## Rb2TeSe2 (space group No. 36)
r2SCAN+rVV10 results
stiffness matrix element C44: 10.6 GPa
stiffness matrix element C55: 14.4 GPa
stiffness matrix element C66: 8.7 GPa

## Sr2Pd4InBi3 intermetallic (space group No. 115)
r2SCAN+rVV10 results
V/N: 24.4 Å^3/atom

## Y4Mg3Ag intermetallic (space group No. 123)
r2SCAN results
plasma frequency: 3.30 eV
rms Fermi velocity ⟨v_F²⟩^(1/2): 3.85 ×10⁵ m/s
interconnect figure of merit ρλ: 18.6 ×10⁻¹⁶ Ω m²
ω_p,min: 3.29 eV
maximum plasma frequency: 3.30 eV
ρλ product along the best axis: 18.5 ×10⁻¹⁶ Ω m²

## MgAg6Zn (space group P4/mmm)
r2SCAN results
mean Mg Bader volume: 6.1 Å^3
mean Ag Bader volume: 19.3 Å^3
mean Zn Bader volume: 14.0 Å^3

## TlCeIn2Cl6 (space group R3)
r2SCAN+U results
magnetic moment per atom: 0.10 μB per atom

## TlPdI2Br6 (space group No. 1)
r2SCAN+rVV10 results
magnetic moment per atom: 0.00 μB per atom

## Rb2CrU3O12 (rubidium chromium uranium oxide) (space group No. 166)
r2SCAN+U results
magnetisation μ_0M: 0.075 T

## NaCuF3 (sodium copper trifluoride) (space group No. 14)
r2SCAN results
band-gap shift per unit pressure: -21.0 meV/GPa
calculated volume deformation potential of the band gap a_V: 1.30 eV
calculated slope of the minimum direct gap vs. ln(V/V_0): 1.33 eV
logarithmic volume derivative of the magnetic moment: 0.08
bulk modulus (K): 61.7 GPa

## Nb3GaCN (space group No. 164)
r2SCAN results
enthalpy of formation: -0.76 eV/atom

## inverse spinel nickel cobaltite (space group No. 74)
r2SCAN+U results
mass density: 5.91 g/cm³
lab value: NiCo2O4 (spinel, Fd-3m): density = 5.99 g/cm³ (powder, theoretical (X-ray) density)

## InPO4 (indium phosphate) (space group No. 20)
r2SCAN results
mean In Bader volume: 14.0 Å^3
mean P Bader volume: 2.7 Å^3
mean O Bader volume: 16.0 Å^3

## Tm4Ni13C4 (thulium nickel carbide) (space group No. 65)
r2SCAN results
first-neighbor distance r(C–C): 1.36 Å
first-neighbor distance r(Ni–C): 1.85 Å
first-neighbor distance r(Ni–Ni): 2.38 Å
first-neighbor distance r(Tm–Ni): 2.60 Å